Computed values

## Br3Cl4Pu3 (No. 220)
r2SCAN+rVV10 results
theoretical bandgap energy: 0.0 eV

## CsSr2Cl5 (Immm)
r2SCAN+rVV10 results
theoretical bandgap energy: 5.2 eV

## InLaSb2 (No. 123)
hybrid DFT (HSE06) results
theoretical bandgap energy: 0.0 eV

## C18H14Cl2N2O2 (No. 2)
hybrid DFT (HSE06) results
theoretical bandgap energy: 4.2 eV

## CsLuCoSe3 (Cmcm)
r2SCAN+rVV10 results
theoretical bandgap energy: 1.0 eV

## TiPdCd (P4/nmm)
DFT (r2SCAN) results
theoretical bandgap energy: 0.0 eV

## Ag2F5Y (No. 62)
DFT (r2SCAN) results
theoretical bandgap energy: 2.3 eV

## Na2BaZnSb2 (Pmc21)
r2SCAN+rVV10 results
theoretical bandgap energy: 0.2 eV

## Y4CoSe3 (P2/c)
hybrid DFT (HSE06) results
theoretical bandgap energy: 0.4 eV

## CuO6SbSc2 (No. 146)
hybrid DFT (HSE06) results
theoretical bandgap energy: 2.6 eV

## BiH3La2 (No. 12)
hybrid DFT (HSE06) results
theoretical bandgap energy: 0.9 eV

## GaLaSe2 (No. 26)
hybrid DFT (HSE06) results
theoretical bandgap energy: 1.0 eV

## Ag2ScInO4 (P-3m1)
hybrid DFT (HSE06) results
theoretical bandgap energy: 2.2 eV

## NTaTi (No. 123)
hybrid DFT (HSE06) results
theoretical bandgap energy: 0.0 eV

## Cu5F12Mn (No. 12)
hybrid DFT (HSE06) results
theoretical bandgap energy: 2.0 eV

## F6K2PuTl (No. 14)
r2SCAN+U results
theoretical bandgap energy: 2.2 eV